First-principles data

| Compound | Symmetry | System | Method | Remark | Formation energy [eV] |
|---|---|---|---|---|---|
| Mg6Zn2BN | P4/mmm | neutral Zn vacancy, 40-atom cell, from the pure elements | PET-OMat-S (machine-learned potential) | - | 0.47 |
| TiP-type ZrAs | - | neutral interstitial B atom, As-rich environment, 32 atoms per supercell | r2SCAN meta-GGA | - | 2.54 |
| Ru3IrO8 | C2/m | neutral O vacancy (site 3 of 3), pure-element reservoirs, 24-atom supercell | r2SCAN meta-GGA | doubtful: it includes the strain energy of another functional's geometry | 3.95 |
| GeSb2SeTe3 | - | neutral Te vacancy (next to 3 Ge and 3 Sb) in a sheet, pure-element reservoirs, 28-atom supercell | MACE-MPA-0 (machine-learned potential) | - | 1.32 |
| CdAs2 | I4122 | neutral As-on-Cd antisite defect, Cd-rich environment, 24 atoms per supercell | DFT (PBEsol) | - | 1.66 |
| Zn2Ti3O8 | R-3m | neutral Zn-on-Ti antisite, 26-atom cell, from the pure elements | DFT-LDA | doubtful: it includes the strain energy of another functional's geometry | 8.46 |
| TaNb2C3 | P-3m1 | neutral C vacancy (next to 3 Nb and 3 Ta), pure-element reservoirs, 24-atom supercell | SevenNet-0 (machine-learned potential) | - | 0.51 |
| ordered KTa0.5Nb0.5O3 | Pm | neutral O vacancy (site 1 of 5), pure-element reservoirs, 30-atom supercell | SevenNet-0+D3(BJ) (machine-learned potential) | - | 5.41 |
| ordered In0.5Ga0.5S0.5Te0.25Se0.25 | P31m | neutral Te-on-In antisite defect (next to 1 In, 2 Se and 1 Te), pure-element reservoirs, 24-atom supercell | PET-OMat-S (machine-learned potential) | doubtful: it includes the strain energy of another functional's geometry | 1.96 |
| InBTeF4 | F-43m | neutral In vacancy, pure-element reservoirs, 28-atom supercell | r2SCAN meta-GGA | - | 3.26 |
| Al5N2P2As | R3m | neutral N vacancy (site 1 of 2), pure-element reservoirs, 30-atom supercell | r2SCAN meta-GGA | doubtful: it includes the strain energy of another functional's geometry | 3.56 |
| NbWS4 | P-6m2 | neutral Nb vacancy, 24-atom cell, from the pure elements | PBE+D3(BJ) | - | 5.75 |